Q: What does PBEsol give for Y2Sb4O8BrCl in I4/mmm?
A: The formation energy from the elements is -2.14 eV atom⁻¹.

Task: estimate the r²SCAN result for a neutral Te monovacancy (V_Te) in AuAsTe in Pnma (relative to the pure elements, supercell of 24 atoms).
Answer: formation energy E_f 1.38 eV

Q: What does r2SCAN+D3(BJ) give for CuAgBaSb2(100) surface in P4/nmm (t_film = 9.4 Å)?
A: The surface energy per unit area is 0.85 J m⁻².

Task: estimate the PBEsol result for a neutral Pb monovacancy (V_Pb) in antiperovskite PbLa3C (simulation box of 40 atoms).
Answer: density of states N(E) averaged over approximately EF ± 0.4 eV 0.697 states/eV per atom

Q: What does r²SCAN give for O incorporated on the N sublattice (O_N) in GaTi7N2 in Fm-3m (on 1 of 8 sublattice sites) (remark: doubtful: the average over energy may be far from the value at the Fermi level itself, and can even change the other way)?
A: The density of states N(E) averaged over approximately EF ± 0.4 eV is 0.818 states/eV per atom.

Q: What does B3LYP give for AlLaS3 in R-3c (remark: doubtful: the cell and its end members may not have kept one structure)?
A: The ΔE_mix vs. R-3c La2S3 and R-3c Al2S3 is 85.34 meV atom⁻¹.

Q: What does PET-MAD-S 1.6 (machine-learned potential) give for Si incorporated on the Ga sublattice (Si_Ga) (site 3 of 3) in Ga3In5Sb8 in P1 (on 1 of 6 sublattice sites)?
A: The energy of substitution is 1.08 eV.

Q: What does r2SCAN+D3(BJ) give for In6Ti5(001) surface in Immm (t_film = 6.6 Å)?
A: The electron work function is 4.04 eV.

Q: What does BEEF-vdW give for Cl incorporated on the O sublattice (Cl_O) (4-fold site) in VBiMg2O6 in Cmcm (on 1 of 24 sublattice sites)?
A: The net spin magnetic moment per cell is 1 Bohr magnetons and the maximum site-projected spin moment is 0.410 Bohr magnetons.

Task: estimate the HSE06 result for Si incorporated on the P sublattice (Si_P) in monoclinic lithium barium orthophosphate (on 1 of 6 sublattice sites).
Answer: calculated max. energy gap near EF 4.376 eV, calculated gap between the highest occupied and lowest unoccupied levels 2.070 eV, net spin magnetic moment per cell 1 Bohr magnetons and maximum site-projected spin moment 0.453 Bohr magnetons

Task: estimate the PET-OMAD-S (machine-learned potential) result for ZnAg4Sc5 in P4/mmm (remark: without LO-TO splitting).
Answer: top zone-centre optical mode 214 1/cm

Q: What does r²SCAN give for the (100) surface of GaB2P3 in Imm2 (5.1 Å film)?
A: The electron affinity (EA) is 5.67 eV.